Sn-O scission by HF(aq) in Sn(OH)₃-OSn(OH)₂CH₃ (Sn-oxo resist cluster model), plus 3 explicit H2O, etchant conc. 1 M, route beginning with attachment of the incoming group to the metal by r²SCAN-D4/SMD//B3LYP-D4 (remark: this method missed its lab check; in ωB97M-V/SMD it lies below a neighboring minimum, so is no barrier from that side; includes the metal's uptake of water; the metal may hold too few waters; forms with a further bridge, which can be much lower, were left out) -> Gibbs energy of the third transition state relative to the separated reactants (Sn-O breaks, 25 °C) -46.6 kJ/mol
the aqueous cleavage of the Si-Si bond of SiH3-SiH3 (a cluster model of silicon) by F⁻, 3 further explicit waters, etchant at 1 mol/L, associative path by DLPNO-CCSD(T)/CBS//B3LYP-D4 plus ωB97M-V/SMD solvation (remark: this method missed its lab check; no saddle was found, so a constrained structure stands in for it) -> Gibbs energy of the third transition state relative to the separated reactants (Si-O forms, 25 °C) 92.2 kJ/mol
Si–C bond cleavage in the SiC or SiCO cluster model SiF₃-CH(SiH₃)₂ by OH⁻ in aqueous solution, explicit solvation by 3 further H2O, 1 mol dm⁻³ etchant, by an associative mechanism by LC-ωPBE-D3(BJ)/SMD//B3LYP-D4 (remark: this method missed its lab check; in ωB97M-V/SMD it lies below a neighboring minimum, so is no barrier from that side) -> Gibbs energy of the third transition state relative to the separated reactants (4 H transfers, 25 °C) 55.4 kJ/mol
aqueous Si-N acid hydrolysis of SiF₃-NHSiH₃ (SiN cluster model) with H₃O⁺, explicit solvation by 3 further H2O, 1 mol dm⁻³ etchant, by an associative mechanism by LC-ωPBE-D3(BJ)/SMD//B3LYP-D4 (remark: this method missed its lab check; no saddle was found, so a constrained structure stands in for it; probably too high, as the hydronium must stay beside the bond) -> Gibbs energy of the third transition state relative to the separated reactants (Si-N breaks, 25 °C) 32.6 kJ/mol
aqueous cleavage of the Si-O bond of SiF3-OSO2OH (a cluster model of SiO2 in sulfuric acid) by F⁻, explicit solvation by 3 further H2O, 1 mol dm⁻³ etchant, by an associative mechanism by PBE0-D3(BJ)/SMD//B3LYP-D4 (remark: this method missed its lab check; in ωB97M-V/SMD it lies below a neighboring minimum, so is no barrier from that side) -> Gibbs energy of the third transition state relative to the separated reactants (2 H transfers, 25 °C) -109.7 kJ/mol
OH⁻-induced splitting of the Si–N bond of the water-solvated silicon nitride cluster Si(NHSiH₃)(NH₂)₂-NH₂, explicit solvation by 3 further H2O, 1 mol dm⁻³ etchant, by an associative mechanism by ωB97M-V/SMD//B3LYP-D4 (remark: this method missed its lab check; in ωB97M-V/SMD it lies below a neighboring minimum, so is no barrier from that side) -> Gibbs energy of the third transition state relative to the separated reactants (Si-N breaks, 25 °C) 18.2 kJ/mol
aqueous Ge(OH)₃-OGe(OH)₃ + H₂PO₄⁻ reaction (Ge–O cleavage, GeO₂ cluster model), explicit solvation by 3 further H2O, 1 mol dm⁻³ etchant, by an associative mechanism by LC-ωPBE-D3(BJ)/SMD//B3LYP-D4 (remark: this method missed its lab check; in ωB97M-V/SMD it lies below a neighboring minimum, so is no barrier from that side) -> Gibbs energy of the third transition state relative to the separated reactants (Ge-O breaks, 25 °C) 16.9 kJ/mol
cleavage of the Si-N bond in Si(OH)₃-N(SiH₃)₂ (a Si3N4 model cluster) by aqueous F⁻, explicit solvation by 3 further H2O, 1 mol dm⁻³ etchant, by an associative mechanism by ωB97M-V/C-PCM//B3LYP-D4 (remark: this method missed its lab check; in ωB97M-V/SMD it lies below a neighboring minimum, so is no barrier from that side) -> Gibbs energy of the third transition state relative to the separated reactants (Si-N breaks and H transfer, 25 °C) 70.2 kJ/mol
Ge-Si bond oxidation in an aqueous medium with H₂O₂ as the oxidizing agent (SiGe represented by a GeH(OH)₂-SiH₃ cluster), 3 additional explicit water molecules, 1 M etchant, stepwise oxidation by ωB97M-V/C-PCM//B3LYP-D4 (remark: this method missed its lab check; no saddle was found, so a constrained structure stands in for it) -> Gibbs energy of the third transition state relative to the separated reactants (Si-O forms, 25 °C) 32.9 kJ/mol
aqueous reaction Si(NHSiH₃)₂(NH₂)-NH₂ + HF + H₃O⁺ (Si–N cleavage, silicon nitride cluster model), extra explicit H2O: 3, etchant: 1 mol/L, preassociated, mechanism: associative by r²SCAN-D4/SMD//B3LYP-D4 (remark: this method missed its lab check; no saddle was found, so a constrained structure stands in for it) -> Gibbs energy of the third transition state relative to the separated reactants (Si-N breaks, 25 °C) -56.8 kJ/mol
the aqueous cleavage of the Si-N bond of Si(NH2)2(OH)-NHSiH3 (a cluster model of silicon nitride) by H2PO4⁻, 3 further explicit waters, etchant at 1 mol/L, associative path by ωB97M-V/SMD//B3LYP-D4 (remark: this method missed its lab check; the vibrations don't confirm a saddle) -> Gibbs energy of the third transition state relative to the separated reactants (Si-N breaks, 25 °C) 1.6 kJ/mol
the aqueous cleavage of the Si-O bond of Si(OSiH3)2(OH)-OSiH3 (a cluster model of SiO2) by H3PO4 with H3O⁺, 3 further explicit waters, etchant at 1 mol/L, its parts already together, associative path by ωB97M-V/C-PCM//B3LYP-D4 (remark: this method missed its lab check; in ωB97M-V/SMD it lies below a neighboring minimum, so is no barrier from that side) -> Gibbs energy of the third transition state relative to the separated reactants (Si-O breaks, 25 °C) 58.2 kJ/mol
aqueous Si(GeH₃)₃-GeH₃ + HF₂⁻ reaction (Si–Ge cleavage, SiGe cluster model), explicit solvation by 3 further H2O, 1 mol dm⁻³ etchant, by an associative mechanism by PBE0-D3(BJ)/SMD//B3LYP-D4 (remark: this method missed its lab check; in ωB97M-V/SMD it lies below a neighboring minimum, so is no barrier from that side) -> Gibbs energy of the third transition state relative to the separated reactants (H transfer, 25 °C) 103.1 kJ/mol
Ge–O bond cleavage in GeF₃-OSiH₃ (a cluster model of SiGe oxide) by HF and H₃O⁺ in aqueous solution, extra explicit H2O: 3, etchant: 1 mol/L, preassociated, mechanism: associative by r²SCAN-D4/SMD//B3LYP-D4 (remark: this method missed its lab check; in ωB97M-V/SMD it lies below a neighboring minimum, so is no barrier from that side) -> Gibbs energy of the third transition state relative to the separated reactants (H transfer, 25 °C) -35.3 kJ/mol
aqueous cleavage of the Si-N bond of Si(OH)2-NH in the ring Si(OH)2NH(SiH2NH)2 (a cluster model of silicon nitride) by F⁻, explicit solvation by 3 further H2O, 1 mol dm⁻³ etchant, by an associative mechanism by ωB97M-V/SMD//B3LYP-D4 (remark: this method missed its lab check; in ωB97M-V/SMD it lies below a neighboring minimum, so is no barrier from that side) -> Gibbs energy of the third transition state relative to the separated reactants (Si-N breaks and H transfer, 25 °C) 60.1 kJ/mol
HF₂⁻-induced splitting of the Si–N bond of the water-solvated silicon nitride cluster Si(OH)F₂-NHSiH₃, explicit solvation by 3 further H2O, 1 mol dm⁻³ etchant, by an associative mechanism by LC-ωPBE-D3(BJ)/SMD//B3LYP-D4 (remark: this method missed its lab check; no saddle was found, so a constrained structure stands in for it; in ωB97M-V/SMD it lies below a neighboring minimum, so is no barrier from that side) -> Gibbs energy of the third transition state relative to the separated reactants (Si-N breaks, 25 °C) -1.5 kJ/mol
Sn-O bond-breaking reaction in wet etching of Sn silicate by aqueous H₃PO₄ (cluster model Sn(OH)₃-OSi(OH)₃), plus 3 explicit H2O, etchant conc. 1 M, route beginning with attachment of the incoming group to the metal by LC-ωPBE-D3(BJ)/SMD//B3LYP-D4 (remark: this method missed its lab check; the vibrations don't confirm a saddle; includes the metal's uptake of water; the metal may hold too few waters; forms with a further bridge, which can be much lower, were left out) -> Gibbs energy of the third transition state relative to the separated reactants (Sn-O breaks, 25 °C) -17.2 kJ/mol
the aqueous cleavage of the Si-O bond of Si(OPO(OH)2)(OSiH3)2-OSiH3 (a cluster model of SiO2) by water (helped by H3PO4), 3 further explicit waters, etchant at 1 mol/L, associative path by ωB97M-V/C-PCM//B3LYP-D4 (remark: this method missed its lab check; in ωB97M-V/SMD it lies below a neighboring minimum, so is no barrier from that side) -> Gibbs energy of the third transition state relative to the separated reactants (Si-O breaks, 25 °C) 34.3 kJ/mol
the aqueous cleavage of the Ge-O bond of Ge(OH)2F-OSiH3 (a cluster model of SiGe's oxide) by HF2⁻, 3 further explicit waters, etchant at 1 mol/L, associative path by r²SCAN-D4/SMD//B3LYP-D4 (remark: this method missed its lab check; in ωB97M-V/SMD it lies below a neighboring minimum, so is no barrier from that side) -> Gibbs energy of the third transition state relative to the separated reactants (H transfer, 25 °C) -24.9 kJ/mol
the aqueous cleavage of the Si-N bond of SiH3-NHSiH3 (a cluster model of hydrogen-rich nitride or polysilazane) by F⁻, 3 further explicit waters, etchant at 1 mol/L, associative path by r²SCAN-D4/SMD//B3LYP-D4 (remark: this method missed its lab check; no saddle was found, so a constrained structure stands in for it) -> Gibbs energy of the third transition state relative to the separated reactants (Si-N breaks, 25 °C) 69.9 kJ/mol
aqueous cleavage of the Si-Si bond of SiH3-SiH3 (a cluster model of silicon) by water (helped by ethylenediamine), explicit solvation by 3 further H2O, 1 mol dm⁻³ etchant, by an associative mechanism by ωB97M-V/C-PCM//B3LYP-D4 (remark: this method missed its lab check; in ωB97M-V/SMD it lies below a neighboring minimum, so is no barrier from that side) -> Gibbs energy of the third transition state relative to the separated reactants (H transfer, 25 °C) 51.1 kJ/mol
the aqueous cleavage of the Si-O bond of SiF3-OSi(OH)2F (a cluster model of SiO2) by HF, 3 further explicit waters, etchant at 1 mol/L, associative path by ωB97M-V/C-PCM//B3LYP-D4 (remark: this method missed its lab check; in ωB97M-V/SMD it lies below a neighboring minimum, so is no barrier from that side) -> Gibbs energy of the third transition state relative to the separated reactants (H transfer, 25 °C) 14.5 kJ/mol
aqueous cleavage of the Si-H bond of Si(AsH2)(SiH3)(OH)-H (a cluster model of silicon with arsenic) by F⁻, explicit solvation by 3 further H2O, 1 mol dm⁻³ etchant, by an associative mechanism by PBE0-D3(BJ)/SMD//B3LYP-D4 (remark: this method missed its lab check; in ωB97M-V/SMD it lies below a neighboring minimum, so is no barrier from that side) -> Gibbs energy of the third transition state relative to the separated reactants (H transfer, 25 °C) 54.3 kJ/mol
the aqueous cleavage of the B-N bond of B(OH)2-NHBH2 (a cluster model of boron nitride) by HF2⁻, 3 further explicit waters, etchant at 1 mol/L, associative path by LC-ωPBE-D3(BJ)/SMD//B3LYP-D4 (remark: this method missed its lab check; in ωB97M-V/SMD it lies below a neighboring minimum, so is no barrier from that side) -> Gibbs energy of the third transition state relative to the separated reactants (B-N breaks, 25 °C) 63.9 kJ/mol